Calculated properties

| crystal | symmetry | system | functional | remark | result |
|---|---|---|---|---|---|
| triclinic Li1 Na3 O5 W1 | P-1 | - | DD-r²SCANH with spin-orbit coupling | - | computed energy band gap 6.55 eV |
| orthorhombic Ag2 Hg1 I2 Te1 | Cmc2₁ | - | HSE06+D3 | - | formation enthalpy -0.24 eV atom⁻¹ |
| rhombohedral Ir3 Se8 | R-3 | - | r2SCAN | - | reflectance (633 nm) 43 %; plasmonic quality factor −ε1/ε2 at 633 nm 0.00; reflectivity difference ΔR between polarisations at λ = 633 nm 9 points |
| tetragonal Al1 Ca1 Si1 | I4₁md | element: Al | PBEsol, harmonic | - | lowest zone-centre optic phonon wavenumber calculated with PBEsol (negative when imaginary) 118 cm-1; PBEsol maximum zone-center phonon frequency without the nonanalytic term 434 cm-1; PBEsol-calculated frequency of the lowest-lying cell-doubling phonon (negative for an unstable mode) 32 cm-1; PBEsol minimum phonon frequency ω_min (negative if imaginary, otherwise set to 0) 0 cm-1; maximum phonon frequency (PBEsol) 435 cm-1; mean vibrational frequency calculated with the PBEsol functional 217 cm-1 |
| M'-type YTaO₄ | - | - | a calculation of effective masses (r²SCAN on HSE06's structure, without spin-orbit coupling) | - | average hole effective mass (r2SCAN) 2.47 m_e; electron DOS mass 3.08 m_e; m*e along the lightest axis 1.22 m_e; maximum directional electron effective mass 2.60 m_e; splitting between the lowest and next conduction bands at the conduction band minimum 0.56 eV; valence-band DOS effective mass 2.59 m_e |
| CaPt2Ga2 | I4/mmm | wavelength: 633, thickness: 10 | PBE, from the optical spectrum | - | plasma frequency of the conduction electrons 5.89 eV |
| orthorhombic GeS₂ | Fdd2 | - | DD-r²SCANH with spin-orbit coupling | - | offset of the lowest direct gap above the band gap computed with DD-r²SCANH 0.07 eV |
| tetragonal Cu1 Ni1 Zn1 | P4mm | - | r2SCAN | - | magnetization M 0.00 μB per atom |
| triclinic F20 Ga1 Lu3 Zr2 | P1 | - | r2SCAN | - | atomic volume 14.8 Å^3/atom |
| Y2Zr2MoH6 | I4/mmm | - | PBEsol | - | atomic volume 11.9 Å^3/atom |
| tetragonal Au2 Cs1 Zn2 | I4/mmm | - | r²SCAN+rVV10 | - | current spin polarization (I_maj − I_min)/(I_maj + I_min) 0.0 %; Fermi velocity (RMS average) 8.88 10⁵ m/s; ωp,min over all directions 4.26 eV; ρλ product 19.3 10⁻¹⁶ Ω m²; ρ × λ (best axis) 17.6 10⁻¹⁶ Ω m²; ρλ along the worst axis 24.0 10⁻¹⁶ Ω m² |
| orthorhombic O3 Ti2 | Cmcm | - | r²SCAN+rVV10 | - | largest site-resolved magnetic moment 0.42 μ_B; spontaneous magnetization 0.00 T; absolute spin polarisation at the Fermi level 0.0 %; lowest energy among non-FM spin configurations, referenced to FM -7 meV per magnetic atom |
| CsBeH3 | Immm | - | r²SCAN+rVV10 | - | atomic volume 18.7 Å^3/atom |
| hexagonal As3 Cs2 Mo3 | P-6m2 | - | r²SCAN+rVV10, from the Fermi surface | - | average plasma frequency 1.51 eV |
| monoclinic C₉H | C2/m | - | r2SCAN | - | formation enthalpy 0.05 eV atom⁻¹ |
| hexagonal Be1 P1 Zr1 | P-6m2 | - | a learned potential, which relaxed it where DFT didn't | - | V (MLIP-relaxed) 13.46 Å^3/atom; formation energy E_f from a purely MLIP-based relaxation -0.893 eV atom⁻¹; ML-predicted energy above hull at the ML-relaxed geometry 138 meV atom⁻¹ |
| K2LiAlP2 | Ibam | - | DD-RSH-CAM | - | computed energy by which the lowest direct gap exceeds the band gap with the DD-RSH-CAM functional 0.36 eV |
| perovskite YScO₃ | - | - | r²SCAN, of the electrons alone, at long wavelengths | - | index of refraction 2.085; birefringence δ 0.054 |
| rhombohedral Mg3 O6 Te1 | R3 | - | r2SCAN | - | effective mass of electrons 0.47 m_e |
| orthorhombic F7 Ga1 Hf1 | Cmme | - | DD-r²SCANH with spin-orbit coupling | - | computed energy band gap 11.76 eV |
| antifluorite K₂PdCl₆ | - | - | r²SCAN+rVV10 | - | computed energy band gap 1.22 eV |
| hexagonal As2 Ra1 Sr1 | P-6m2 | - | r²SCAN+rVV10 | - | formation enthalpy -1.22 eV atom⁻¹ |
| orthorhombic Br12 Li4 Mn1 Zr2 | Cmmm | - | r²SCAN+rVV10 | - | formation enthalpy -1.59 eV atom⁻¹ |
| orthorhombic As1 Ge1 Se1 | Amm2 | - | r²SCAN, of the electrons alone | - | birefringence δ 0.496; index of refraction 3.010 |
| Ca8Si19O40F12 | P1 | - | PBEsol | without LO-TO splitting | top zone-centre optical mode 1201 cm-1 |
| L12 ThIn₃ | - | - | PBEsol | - | intrinsic resistivity at 300 K 8.6 uOhm cm |
| Ni₃In₂S₂ shandite | - | - | phonons alone in r²SCAN, at 300 K | - | electron MFP at 300 K from r²SCAN 8.9 nm |
| rhombohedral In2 Te6 Zn3 | R3 | - | a calculation of effective masses (r²SCAN on HSE06+D3's structure, without spin-orbit coupling) | - | lowest hole effective mass in any crystal direction 0.89 m_e; hole effective mass in the heaviest direction 0.90 m_e; energy separation to the next band at the valence band maximum 0.00 eV; minimum energy separation to the next conduction band for states near the CBM 0.74 eV; minimum VB1–VB2 splitting over states near the VBM 0.00 eV; r2SCAN mean effective mass m* of the heavier carrier type 0.90 m_e |
| cubic SrF₂ | Fm-3m | - | HSE06 | - | magnetization M 0.00 μB per atom |
| HfCu2P2 | P-3m1 | - | r2SCAN | - | formation enthalpy -0.72 eV atom⁻¹ |
| trigonal F6 Fe1 La1 | P3 | - | r²SCAN+U | - | formation enthalpy -3.49 eV atom⁻¹ |
| PbF3 | R-3 | - | HSE06 | - | computed lowest direct bandgap 4.05 eV |